DFT results

## AlN(0001) with 3/4 ML NH2 and 1/4 ML NH3 on the top-layer Al atoms, bis(ethylbenzene)molybdenum adsorbed, 1.00 nm² cell
r2SCAN+rVV10 results
remark: the polar slab has an unscreened field
shortest distance from the molecule's H to the surface's H: 2.07 Å
net Bader charge of the adsorbed molecule: -0.02 e

## TiN(111) covered by a complete O layer continuing the N sublattice, with H on one third of the O atoms, H2 adsorbed, 0.93 nm² cell
r2SCAN+rVV10 results
shortest distance from the molecule's H to the surface's H: 2.23 Å
net Bader charge of the adsorbed molecule: 0.00 e

## amorphous HfO2 with 6.7 OH per nm², (cyclopentadienyl)tris(dimethylamido)hafnium adsorbed on a full inhibitor layer of CF3COOH (bound by CF3COOH + OH* → C2O2F3* + H2O; 4.2 per nm²), 1.19 nm² cell
r2SCAN+rVV10 results
remark: one patch of a glass that a learned potential made
shortest distance from the molecule's H to the surface's H: 1.90 Å
height of the precursor's Hf above the undisturbed layer's top heavy atom: 1.8 Å
net Bader charge of the adsorbed molecule: 0.07 e

## a-SiO2 (4.1 OH/nm²), H2 adsorbed on a full inhibitor layer of (diethylamino)trimethylsilane (bound by SiMe3(NEt2) + H* → SiC3H9* + C4H11N; 2.8 per nm²), 1.45 nm² cell
r2SCAN+rVV10 results
remark: one patch of a glass that a learned potential made; the slab has a lower form
shortest distance from the molecule's H to the surface's H: 2.58 Å
net Bader charge of the adsorbed molecule: 0.00 e